DFT results

(ClO2)PF6 [Cmm2, no. 35]; the Bethe-Salpeter equation for an X-ray absorption spectrum (on r2SCAN's bands); σ_abs at the first O K-edge XAS peak (BSE): 3.541 Mb
HOF [P2_12_12_1, no. 19], element: O; the Bethe-Salpeter equation for an X-ray absorption spectrum (on r2SCAN's bands); σ_abs at the first O K-edge XAS peak (BSE): 7.120 Mb
K3(NO2)2I [C2/m, no. 12], element: O; the Bethe-Salpeter equation for an X-ray absorption spectrum (on r2SCAN's bands); σ_abs at the first O K-edge XAS peak (BSE): 2.980 Mb
(HF)2(CO2) [Cm, no. 8]; the Bethe-Salpeter equation for an X-ray absorption spectrum (on r2SCAN's bands); σ_abs at the first O K-edge XAS peak (BSE): 6.376 Mb